Relaxed structures from a DFT study of Mg on Al's site next to interstitial H in Al2O3 (C2/m)

They can include metastable forms, forms that only their symmetry keeps from distorting, and reference structures, such as a clean host or a free molecule. Many lattices were held, and may come from another functional. Learned potentials proposed many of the starting structures, and made any amorphous part.

A supercell with the defect (39 Al, 1 H, 1 Mg and 60 O atoms), relaxed in r2SCAN:
101
Lattice="4.5511 -7.275 5.4425 -4.5511 -7.275 -5.4425 2.7066 0 -10.9108" pbc="T T T"
Al -1.135 -7.281 -14.72
O -0.748 -7.29 -13.008
Al -1.055 -8.749 -11.882
Al -1.059 -5.814 -11.898
O 0.739 -11.537 -11.316
O 0.757 -8.715 -11.262
O 0.757 -5.82 -11.265
O 0.757 -2.932 -11.279
O -1.243 -7.264 -10.531
Al 0.591 -10.193 -9.9
Al 0.601 -7.278 -9.907
Al 0.598 -4.387 -9.904
O 2.448 -10.192 -9.588
O 2.445 -7.275 -9.592
O 2.439 -4.372 -9.592
O 2.428 -1.44 -9.562
O 2.512 -13.116 -9.52
Al 3.391 -11.646 -9.288
Al 3.375 -8.734 -9.3
Al -2.519 -7.275 -9.269
Al 3.38 -5.822 -9.293
Al 3.363 -2.911 -9.296
O 0.279 -8.713 -8.779
O 0.282 -5.827 -8.77
O 0.304 -2.924 -8.783
O 0.217 -11.528 -8.713
O 3.806 -11.629 -7.58
O 3.767 -8.735 -7.59
O -2.127 -7.267 -7.567
O 3.802 -5.827 -7.594
O 3.767 -2.906 -7.599
Al 0.676 -11.615 -7.059
Al 0.679 -8.737 -7.078
Al 0.691 -5.828 -7.062
Al 0.706 -2.919 -7.075
O 1.644 -13.067 -6.784
O 1.618 -7.289 -6.786
O 1.628 -4.372 -6.789
O 1.631 -10.175 -6.747
O 1.659 -1.478 -6.745
Al 3.462 -10.187 -6.461
Al -2.445 -8.729 -6.441
Al 3.463 -7.269 -6.444
Al -2.449 -5.811 -6.439
Al 3.479 -4.371 -6.449
O -0.618 -11.649 -5.809
O -0.609 -8.742 -5.82
O 5.284 -7.38 -5.824
O -0.609 -5.813 -5.819
O -0.603 -2.888 -5.837
O 3.317 -11.643 -5.089
O 3.302 -8.746 -5.066
O -2.585 -7.288 -5.088
O 3.228 -5.838 -5.138
O 3.303 -2.893 -5.097
Al -0.788 -10.195 -4.457
Al 5.177 -8.801 -4.544
Al -0.777 -7.275 -4.465
Mg 5.149 -5.782 -4.477
Al -0.769 -4.36 -4.465
O 1.079 -13.106 -4.134
O 1.05 -10.216 -4.131
O 1.047 -7.272 -4.141
O 1.061 -4.342 -4.131
O 1.079 -1.444 -4.124
Al 2.021 -11.651 -3.85
Al 1.942 -8.749 -3.894
Al 1.985 -5.805 -3.874
Al 2.028 -2.903 -3.845
O -1.085 -11.641 -3.313
O -1.084 -8.732 -3.321
O -1.09 -5.817 -3.324
O -1.086 -2.904 -3.328
O 4.711 -7.44 -3.156
H 3.804 -7.749 -2.918
O 2.461 -8.679 -2.197
O 2.418 -5.832 -2.16
O 2.426 -11.634 -2.145
O 2.403 -2.902 -2.133
Al -0.67 -11.618 -1.605
Al -0.679 -8.729 -1.612
Al -0.676 -5.82 -1.619
Al -0.661 -2.913 -1.626
Al 5.33 -7.278 -1.456
O 0.299 -10.164 -1.351
O 0.254 -13.089 -1.312
O 0.265 -7.275 -1.338
O 0.27 -4.371 -1.336
O 0.267 -1.456 -1.32
Al 2.126 -10.177 -1.012
Al 2.088 -7.255 -0.988
Al 2.112 -4.365 -1.015
O 3.947 -7.27 -0.352
O 1.965 -11.625 0.349
O 1.958 -8.719 0.336
O 1.954 -5.825 0.352
O 1.944 -2.912 0.362
Al 3.787 -8.724 0.999
Al 3.78 -5.815 1.01
O 3.467 -7.275 2.137
Al 3.864 -7.277 3.853

A supercell with the defect (39 Al, 1 H, 1 Mg and 60 O atoms), relaxed in HSE06:
101
Lattice="4.5511 -7.275 5.4425 -4.5511 -7.275 -5.4425 2.7066 0 -10.9108" pbc="T T T"
Al -1.134 -7.282 -14.718
O -0.752 -7.291 -13.006
Al -1.056 -8.749 -11.881
Al -1.06 -5.814 -11.898
O 0.738 -11.536 -11.319
O 0.757 -8.714 -11.265
O 0.756 -5.82 -11.267
O 0.757 -2.932 -11.282
O -1.244 -7.264 -10.528
Al 0.592 -10.193 -9.9
Al 0.601 -7.278 -9.907
Al 0.599 -4.388 -9.905
O 2.45 -10.193 -9.589
O 2.446 -7.275 -9.593
O 2.44 -4.373 -9.594
O 2.429 -1.44 -9.563
O 2.516 -13.116 -9.519
Al 3.39 -11.647 -9.287
Al 3.373 -8.735 -9.3
Al -2.521 -7.275 -9.267
Al 3.378 -5.823 -9.293
Al 3.361 -2.911 -9.296
O 0.283 -8.713 -8.78
O 0.287 -5.827 -8.77
O 0.309 -2.925 -8.785
O 0.221 -11.526 -8.713
O 3.803 -11.629 -7.578
O 3.762 -8.735 -7.59
O -2.132 -7.267 -7.566
O 3.798 -5.828 -7.594
O 3.763 -2.906 -7.599
Al 0.677 -11.614 -7.059
Al 0.681 -8.736 -7.079
Al 0.693 -5.828 -7.063
Al 0.707 -2.918 -7.076
O 1.642 -13.067 -6.783
O 1.617 -7.288 -6.786
O 1.627 -4.372 -6.789
O 1.63 -10.175 -6.746
O 1.658 -1.478 -6.743
Al 3.461 -10.187 -6.462
Al 3.478 -4.371 -6.451
Al -2.445 -8.729 -6.441
Al 3.461 -7.269 -6.444
Al -2.45 -5.811 -6.439
O -0.619 -11.649 -5.811
O -0.609 -8.743 -5.823
O 5.283 -7.382 -5.825
O -0.609 -5.813 -5.821
O -0.603 -2.888 -5.841
O 3.317 -11.643 -5.086
O 3.302 -8.746 -5.064
O -2.583 -7.288 -5.085
O 3.227 -5.838 -5.138
O 3.303 -2.893 -5.096
Al -0.787 -10.194 -4.457
Al 5.178 -8.803 -4.546
Al -0.776 -7.275 -4.465
Mg 5.149 -5.781 -4.476
Al -0.768 -4.36 -4.465
O 1.08 -13.105 -4.134
O 1.051 -10.215 -4.132
O 1.048 -7.272 -4.142
O 1.062 -4.342 -4.133
O 1.08 -1.444 -4.125
Al 1.942 -8.749 -3.894
Al 1.983 -5.806 -3.874
Al 2.019 -11.651 -3.85
Al 2.026 -2.902 -3.846
O -1.08 -11.641 -3.314
O -1.08 -8.732 -3.322
O -1.086 -5.816 -3.325
O -1.082 -2.903 -3.329
O 4.709 -7.444 -3.152
H 3.806 -7.754 -2.918
O 2.46 -8.677 -2.197
O 2.413 -5.831 -2.16
O 2.421 -11.633 -2.144
O 2.398 -2.902 -2.133
Al -0.668 -11.617 -1.606
Al -0.677 -8.728 -1.613
Al -0.674 -5.82 -1.62
Al -0.659 -2.912 -1.627
Al 5.331 -7.278 -1.452
O 0.298 -10.163 -1.351
O 0.252 -13.089 -1.31
O 0.265 -7.275 -1.338
O 0.269 -4.37 -1.336
O 0.266 -1.456 -1.319
Al 2.126 -10.176 -1.012
Al 2.088 -7.255 -0.989
Al 2.112 -4.364 -1.015
O 3.946 -7.27 -0.352
O 1.958 -8.719 0.338
O 1.966 -11.625 0.351
O 1.954 -5.825 0.354
O 1.945 -2.912 0.364
Al 3.788 -8.723 1
Al 3.78 -5.815 1.011
O 3.47 -7.275 2.137
Al 3.866 -7.278 3.853

A supercell with the defect (39 Al, 1 H, 1 Mg and 60 O atoms), relaxed in PBEsol:
101
Lattice="4.5511 -7.275 5.4425 -4.5511 -7.275 -5.4425 2.7066 0 -10.9108" pbc="T T T"
Al -1.128 -7.281 -14.718
O -0.724 -7.29 -13.005
Al -1.05 -8.748 -11.881
Al -1.055 -5.813 -11.9
O 0.744 -11.539 -11.303
O 0.762 -8.715 -11.253
O 0.761 -5.821 -11.257
O 0.759 -2.933 -11.27
O -1.244 -7.263 -10.542
Al 0.591 -10.194 -9.9
Al 0.601 -7.276 -9.908
Al 0.598 -4.387 -9.906
O 2.446 -10.193 -9.585
O 2.444 -7.276 -9.59
O 2.437 -4.373 -9.588
O 2.426 -1.439 -9.555
O 2.505 -13.117 -9.515
Al 3.396 -11.648 -9.287
Al 3.383 -8.735 -9.301
Al -2.513 -7.275 -9.269
Al 3.386 -5.823 -9.288
Al 3.367 -2.911 -9.293
O 0.258 -8.713 -8.784
O 0.265 -5.827 -8.772
O 0.286 -2.927 -8.783
O 0.19 -11.529 -8.714
O 3.829 -11.629 -7.578
O 3.789 -8.735 -7.59
O -2.108 -7.265 -7.566
O 3.826 -5.829 -7.589
O 3.789 -2.907 -7.596
Al 0.669 -11.614 -7.06
Al 0.673 -8.737 -7.082
Al 0.689 -5.829 -7.064
Al 0.708 -2.92 -7.076
O 1.65 -13.064 -6.792
O 1.634 -10.175 -6.751
O 1.623 -7.291 -6.79
O 1.637 -4.374 -6.792
O 1.668 -1.479 -6.746
Al 3.467 -10.187 -6.461
Al -2.446 -8.726 -6.442
Al 3.466 -7.271 -6.442
Al -2.447 -5.809 -6.442
Al 3.485 -4.372 -6.446
O -0.617 -11.648 -5.801
O -0.608 -8.741 -5.813
O 5.284 -7.378 -5.809
O -0.607 -5.81 -5.814
O -0.599 -2.885 -5.833
O 3.316 -11.643 -5.099
O 3.299 -8.748 -5.078
O -2.588 -7.285 -5.099
O 3.228 -5.837 -5.144
O 3.303 -2.894 -5.105
Al -0.793 -10.193 -4.458
Al 5.172 -8.797 -4.533
Al -0.781 -7.272 -4.469
Mg 5.139 -5.791 -4.46
Al -0.77 -4.357 -4.467
O 1.076 -13.105 -4.134
O 1.044 -10.217 -4.13
O 1.041 -7.266 -4.14
O 1.058 -4.339 -4.129
O 1.077 -1.444 -4.123
Al 2.026 -11.651 -3.851
Al 1.939 -8.746 -3.906
Al 1.992 -5.803 -3.87
Al 2.035 -2.902 -3.844
O -1.104 -11.639 -3.314
O -1.104 -8.729 -3.327
O -1.111 -5.814 -3.33
O -1.107 -2.901 -3.334
O 4.675 -7.463 -3.146
H 3.776 -7.85 -2.859
O 2.492 -8.667 -2.209
O 2.43 -5.824 -2.155
O 2.445 -11.631 -2.145
O 2.419 -2.898 -2.129
Al -0.672 -11.615 -1.605
Al -0.685 -8.726 -1.617
Al -0.68 -5.818 -1.624
Al -0.669 -2.909 -1.629
Al 5.33 -7.277 -1.461
O 0.307 -10.158 -1.361
O 0.258 -13.087 -1.317
O 0.27 -7.274 -1.346
O 0.271 -4.367 -1.339
O 0.268 -1.452 -1.324
Al 2.132 -10.175 -1.015
Al 2.091 -7.247 -0.989
Al 2.111 -4.361 -1.014
O 3.947 -7.268 -0.347
O 1.963 -11.623 0.338
O 1.957 -8.718 0.32
O 1.952 -5.821 0.346
O 1.941 -2.91 0.353
Al 3.787 -8.721 0.997
Al 3.778 -5.813 1.01
O 3.447 -7.273 2.134
Al 3.856 -7.274 3.853

A supercell with the defect (39 Al, 1 H, 1 Mg and 60 O atoms), relaxed in RPBE:
101
Lattice="4.5511 -7.275 5.4425 -4.5511 -7.275 -5.4425 2.7066 0 -10.9108" pbc="T T T"
Al -1.127 -7.281 -14.718
O -0.709 -7.29 -13.01
Al -1.045 -8.749 -11.886
Al -1.05 -5.813 -11.904
O 0.748 -11.542 -11.301
O 0.766 -8.716 -11.25
O 0.765 -5.821 -11.254
O 0.765 -2.934 -11.269
O -1.25 -7.263 -10.544
Al 0.586 -10.195 -9.894
Al 0.596 -7.277 -9.902
Al 0.593 -4.387 -9.9
O 2.442 -10.193 -9.578
O 2.44 -7.276 -9.582
O 2.435 -4.373 -9.582
O 2.425 -1.44 -9.551
O 2.505 -13.116 -9.513
Al 3.397 -11.648 -9.287
Al 3.382 -8.736 -9.299
Al -2.513 -7.276 -9.269
Al 3.386 -5.823 -9.287
Al 3.369 -2.912 -9.293
O 0.241 -8.713 -8.778
O 0.248 -5.827 -8.766
O 0.272 -2.924 -8.779
O 0.175 -11.531 -8.71
O 3.844 -11.629 -7.583
O 3.803 -8.735 -7.592
O -2.093 -7.266 -7.571
O 3.84 -5.829 -7.593
O 3.806 -2.908 -7.601
Al 0.669 -11.613 -7.061
Al 0.673 -8.737 -7.081
Al 0.689 -5.828 -7.064
Al 0.705 -2.919 -7.076
O 1.653 -13.062 -6.797
O 1.637 -10.175 -6.757
O 1.626 -7.29 -6.795
O 1.638 -4.373 -6.797
O 1.67 -1.479 -6.754
Al 3.471 -10.187 -6.465
Al 3.488 -4.373 -6.45
Al -2.441 -8.728 -6.447
Al 3.47 -7.271 -6.445
Al -2.443 -5.81 -6.447
O -0.613 -11.65 -5.801
O -0.603 -8.742 -5.812
O 5.291 -7.376 -5.809
O -0.603 -5.811 -5.812
O -0.596 -2.886 -5.832
O 3.312 -11.642 -5.099
O 3.296 -8.746 -5.075
O -2.592 -7.286 -5.1
O 3.225 -5.839 -5.142
O 3.298 -2.895 -5.107
Al -0.797 -10.195 -4.453
Al 5.173 -8.799 -4.534
Al -0.785 -7.273 -4.463
Mg 5.139 -5.789 -4.46
Al -0.775 -4.358 -4.463
O 1.073 -13.107 -4.129
O 1.042 -10.219 -4.126
O 1.039 -7.268 -4.135
O 1.054 -4.34 -4.125
O 1.074 -1.445 -4.119
Al 2.026 -11.652 -3.851
Al 1.939 -8.748 -3.9
Al 1.99 -5.804 -3.871
Al 2.035 -2.903 -3.844
O -1.119 -11.641 -3.31
O -1.119 -8.731 -3.321
O -1.126 -5.815 -3.325
O -1.121 -2.902 -3.328
O 4.687 -7.442 -3.149
H 3.788 -7.794 -2.888
O 2.46 -11.632 -2.15
O 2.488 -8.676 -2.206
O 2.445 -5.829 -2.162
O 2.432 -2.899 -2.134
Al -0.674 -11.618 -1.606
Al -0.685 -8.728 -1.616
Al -0.682 -5.818 -1.623
Al -0.667 -2.911 -1.63
Al 5.334 -7.276 -1.455
O 0.304 -10.162 -1.362
O 0.26 -13.088 -1.322
O 0.269 -7.274 -1.348
O 0.274 -4.369 -1.344
O 0.271 -1.453 -1.329
Al 2.132 -10.176 -1.019
Al 2.092 -7.252 -0.993
Al 2.116 -4.363 -1.019
O 3.95 -7.269 -0.347
O 1.958 -11.623 0.336
O 1.951 -8.719 0.324
O 1.947 -5.823 0.344
O 1.936 -2.912 0.351
Al 3.782 -8.722 1.001
Al 3.773 -5.814 1.014
O 3.433 -7.275 2.138
Al 3.856 -7.275 3.852
